{"compound": "TiAgAl2", "space_group": "I-4m2", "system": "(100) surface, 5.8 Å film", "method": "HSE12", "electronic DOS in a window of about ±0.2 eV centered on the Fermi energy [states/eV per atom]": 0.453}
{"compound": "Ti5NbCN5", "space_group": "No. 156", "method": "DFT (r2SCAN)", "electronic DOS in a window of about ±0.4 eV centered on the Fermi energy [states/eV per atom]": 0.370}
{"compound": "CaSc2In9 intermetallic", "space_group": "No. 123", "system": "neutral H interstitial defect (H(i)), 24-atom simulation cell, with respect to the elemental phases", "method": "MS-PBEl", "remark": "doubtful: it includes the strain energy of another functional's geometry", "formation energy [eV]": 0.64}
{"compound": "W2Ru2CuNi3 intermetallic", "space_group": "No. 69", "method": "RPA@r²SCAN", "energy relative to the composition-weighted average of WRuNi2 and WRuCu2 in their P4/mmm forms [meV per atom]": 11.64}
{"compound": "La2Ni2GeSi", "space_group": "No. 187", "system": "(11-20) face, 6.1 Å thick", "method": "MACE-MPA-0 (machine-learned potential)", "E_surf [J/m2]": 1.17}
{"compound": "PtSbSe", "space_group": "No. 198", "system": "(001) face, 6.3 Å thick", "method": "rev-vdW-DF2", "electronic DOS in a window of about ±0.2 eV centered on the Fermi energy [states/eV per atom]": 0.721}
{"compound": "Sc4Au2AgGa intermetallic", "space_group": "No. 166", "system": "(11-20) face, 4.7 Å thick", "method": "vdW-DF2", "remark": "doubtful: it includes the strain energy of another functional's geometry", "E_surf [J/m2]": 0.91}
{"compound": "YHfIr2", "space_group": "P4/mmm", "system": "(110) surface, 9.1 Å film", "method": "DFT (LDA)", "workfunction [eV]": 4.09}
{"compound": "V3PO7", "system": "(11-20)-oriented film, thickness ≈ 8 Å, indices referred to the ordered cell, Ti substituted for the outermost V", "method": "PBEsol+U", "net magnetic moment μ [μ_B/atom]": 0.45}
{"compound": "SnGe4Se2Te3", "space_group": "No. 160", "system": "(11-20) face, 6.2 Å thick", "method": "HSE12", "remark": "doubtful: the cell's symmetry or starting geometry may have kept it from a lower structure", "VBM depth below vacuum [eV]": 5.24}
{"compound": "VPt3SSe7", "space_group": "No. 6", "system": "neutral Se monovacancy (v(Se)) (site 6 of 7), 24 atoms/cell", "method": "HISS", "total spin moment m_s of the cell [μ_B]": 3.867, "highest spin moment of any atom [μ_B]": 1.734}
{"compound": "Mg2Zn3Se5 (magnesium zinc selenide)", "space_group": "No. 119", "system": "(100) face, 6.1 Å thick", "method": "r²SCAN+D3(BJ)-ATM", "CBM depth below vacuum [eV]": 3.53}
{"compound": "Zn2SnAs3 (zinc tin arsenide)", "space_group": "No. 9", "system": "(010) face, 18.3 Å thick", "method": "DFT (r2SCAN)", "electronic DOS in a window of about ±0.2 eV centered on the Fermi energy [states/eV per atom]": 0.434}
{"compound": "scandium tantalate", "space_group": "No. 31", "system": "(100) face, 5.9 Å thick", "method": "HISS+SOC", "VBM depth below vacuum [eV]": 8.58}
{"compound": "WPd2 intermetallic", "space_group": "No. 71", "system": "(100) face, 5.5 Å thick", "method": "PET-OMat-S (machine-learned potential)", "E_surf [J/m2]": 2.08}
{"compound": "V2Se3 (vanadium selenide)", "space_group": "No. 8", "system": "(010) face, 15.5 Å thick", "method": "DFT (r2SCAN)", "remark": "doubtful", "workfunction [eV]": 4.99}